Calculated properties

When the etch step (*O)2SiF2 + H2O(g) → (*O)SiF2(OH) + *OH (H2O breaking the Si-O back bond; once the site has reacted with 1 HF) on non-crystalline SiO2 with free OH at an areal density of 1.4 nm⁻² (at the Si atom initially bonded to two F (1.58, 1.58 Å) and two O (1.59, 1.61 Å), 1.61 Å bond cleaved, 1.45 nm² surface cell) is calculated with rev-vdW-DF2//r2SCAN+rVV10 (remark: not checked against measurements; one patch of a glass that a learned potential made; one site of one small amorphous model; the surface is metastable, as it has a lower form), the E_ads = E(surface + reactant) − E(surface) − E(reactant) is -0.44 eV and the product energy minus the sum of the isolated reactant energies is -0.83 eV.